Simulation summary

r2SCAN+rVV10 gives barium lanthanum rhodium antimonide (BaLaRh₂Sb₂) in P-3m1, no. 164 a Ba 5p PDOS per atom integrated over occupied states of 6.0, an occupied Ba 5p band center relative to the Fermi level of -13.46 eV, a La 5d PDOS per atom integrated over occupied states of 2.0, an occupied La 5d band center relative to the Fermi level of -2.30 eV, a La 4f PDOS per atom integrated over occupied states of 0.2 and an occupied La 4f band center relative to the Fermi level of -1.42 eV.
r2SCAN+rVV10 gives terbium manganese iodide (Tb₇MnI₁₂) in R-3, no. 148 a Pugh's ductility index (B/G) of 1.51, a longitudinal sound velocity v_L of 2.62 km/s, a transverse wave speed c_T of 1.55 km/s, a Debye-averaged speed of sound of 1.72 km/s, a θ_D of 154 K and a minimum lattice contribution to the thermal conductivity of 0.29 W/(m K).
r²SCAN gives tantalum vanadium indium carbide (TaV₂InC₂) in P6₃/mmc, no. 194 a density of states at the Fermi level of 0.47 per eV per atom.
r²SCAN predicts that sanguite (CuKCl₃) in P2₁/c, no. 14 has a heat of formation of -1.4 eV/atom. In the lab, it shows a formation enthalpy of -667 kJ/mol (single crystal, 298.15 K).
HSE06 gives Rb3LiZn2F8 in P-3m1 a calculated band-gap energy of 7.2 eV.
r2SCAN+rVV10 gives NaSn2Sb2 in R-3m a density of states at the Fermi level of 0.45 per eV per atom.
r²SCAN gives Y₂SrGeN₄ in Cmcm, no. 63 a closest Ge–N contact distance of 1.82 Å, a closest Y–N contact distance of 2.29 Å and a closest Sr–N contact distance of 2.73 Å.
HSE06 gives cesium lithium uranium bromide (Cs₃Li₂UBr₉) in P-3m1, no. 164 a calculated band-gap energy of 2.9 eV.